Calculated properties

When a pair made of In on the Hf site and In on the Hf site in m-hafnium(IV) oxide (charge -1, spin 1/2, about C1 symmetry, nucleus: O with 1 Hf at 2.12 Å and 2 In at 2.19 to 2.27 Å, with the most spin) is calculated with DFT-HSE06 (remark: this charge is never the stable one), the p contribution to the site's PAW-sphere spin magnetisation is 0.683 electrons.
We ran DFT-HSE06 on Mn on the Al site in 2H-aluminium nitride (charge +1, spin 3/2, about Cs symmetry, nucleus: N with 1 Mn at 1.87 Å and 3 Al at 1.93 to 1.95 Å, 1.87 Å from the atom with the most spin, mean of 2 alike) and found that its p contribution to the site's PAW-sphere spin magnetisation is -0.073 electrons.
When Ir on the Ge site in rutile germanium(IV) oxide (#136) (charge +1, spin 1, about D2h symmetry, nucleus: O with 2 Ge at 1.89 to 1.95 Å and 1 Ir at 1.93 Å, 1.93 Å from the atom with the most spin, mean of 4 alike) is calculated with DFT-HSE06, the p contribution to the site's PAW-sphere spin magnetisation is 0.106 electrons.
We ran DFT-HSE06 on Cr on Al's site in α-Al2O3 (R-3c) (charge -2, spin 5/2, about C3 symmetry, nucleus: O with 4 Al at 1.84 to 1.99 Å, 3.14 Å from the atom with the most spin, mean of 3 alike) and found that its p contribution to the site's PAW-sphere spin magnetisation is 0.003 electrons.
When a pair made of Hf on the Si site and Zr on the Si site in alpha-quartz silicon(IV) oxide (charge +1, spin 1/2, about C1 symmetry, nucleus: O with 1 Si at 1.62 Å and 1 Zr at 1.93 Å, 2.48 Å from the atom with the most spin) is calculated with DFT-HSE06, the p contribution to the site's PAW-sphere spin magnetisation is 0.057 electrons.
When Sr on Zr's site next to a vacancy of O in monoclinic ZrO2 (P21/c) (charge +1, spin 1/2, on the O site with 3 Zr at a mean 2.09 Å, about C1 symmetry, nucleus: O with 3 Zr at 2.10 to 2.19 Å, 1 O at 2.24 Å and 1 Sr at 2.40 Å, 2.24 Å from the atom with the most spin) is calculated with DFT-HSE06 (remark: this charge is never the stable one), the p contribution to the site's PAW-sphere spin magnetisation is 0.173 electrons.
When F on N's site next to In on Ga's site in wurtzite GaN (P63mc) (charge +1, spin 1/2, about Cs symmetry, nucleus: N with 3 Ga at 1.92 to 1.93 Å and 1 In at 2.12 Å, 2.12 Å from the atom with the most spin, mean of 2 alike) is calculated with DFT-HSE06 (remark: this charge is never the stable one), the p contribution to the site's PAW-sphere spin magnetisation is 0.038 electrons.
When Fe on Ga's site next to Hf on Ga's site in beta-Ga2O3 (C2/m) (charge +1, spin 5/2, on the Ga site with 6 O at a mean 2.00 Å and the Ga site with 6 O at a mean 2.00 Å, about C1 symmetry, nucleus: O with 3 Ga at 1.87 to 2.10 Å and 1 Fe at 2.05 Å, 2.05 Å from the atom with the most spin) is calculated with DFT-HSE06, the p contribution to the site's PAW-sphere spin magnetisation is 0.070 electrons.
When a pair made of P on the Si site and Y on the Hf site in tetragonal hafnium(IV) silicate (HfSiO4) (#141) (charge +1, spin 1/2, about Cs symmetry, nucleus: O with 1 Si at 1.69 Å, 1 Hf at 2.25 Å and 1 Y at 2.48 Å, with the most spin) is calculated with DFT-HSE06, the p contribution to the site's PAW-sphere spin magnetisation is 0.579 electrons.